Within HSE, substitutional Sn on the Tl site in cubic PdTl₂F₆ in Fm-3m (1 in 8) (remark: doubtful) is found to have a calculated largest energy gap near the Fermi level of 2.557 eV.
Substitutional Zr on the Cu site in stannite Cu₂HgSnSe₄ (25% Zr) was studied in DFT-LDA, where its calculated largest energy gap near the Fermi level equals 0.390 eV and its calculated gap between the highest occupied and lowest unoccupied levels equals 0.000 eV. In experiments on undoped Cu2HgSnSe4 (stannite, I-42m), the band gap is 0.17 eV (300 K, direct).